DFT results

r2SCAN with HSE06 band edges gives O vacancy in coesite (SiO2) in C2/c (site 8f at 0.23 0.35 0.67) (remark: further charges may be stable) a (2+/0) level relative to the valence band maximum of 3.28 eV and a (2+/0) level's depth below the conduction band minimum of 4.42 eV.
HSE06 predicts that substitutional samarium on the magnesium site in tetragonal magnesium orthotitanate (Wyckoff position 4c at (0.25, 0.25, 0.38)) (remark: further charges may be stable; 4f levels left out) has a (+/0) level relative to the valence band maximum of 4.43 eV and a (+/0) level's depth below the conduction band minimum of 0.80 eV.
DD-RSH-CAM predicts that the point defect V_O in rock-salt CaO in Fm3̄m (remark: further charges may be stable) has a (2+/+) level relative to the valence band maximum of 3.08 eV, a (2+/+) level's depth below the conduction band minimum of 3.98 eV, a (+/0) level relative to the valence band maximum of 4.90 eV and a (+/0) level's depth below the conduction band minimum of 2.17 eV.
r2SCAN with HSE06 band edges gives P on Si's site in Cu2HgSiTe2S2 in C2 (remark: further charges may be stable) a (+/-) level relative to the valence band maximum of 0.95 eV and a (+/-) level's depth below the conduction band minimum of 0.06 eV.